DFT results

With ωB97X-D3(BJ), we obtain for the gas-phase ligand exchange WH2Cp2 + SiH2I2 → WHCp2I + SiH3I a r(W–I) for the bond formed in the first product of 2.77 Å, a Mayer bond index for the W-I bond formed in the first product of 0.82, a Hirshfeld charge of W in the first product of 0.23 e, a r(Si–H) for the bond formed in the second product of 1.48 Å, a Mayer bond index for the Si-H bond formed in the second product of 0.95 and a Hirshfeld charge on Si in the second product of 0.28 e.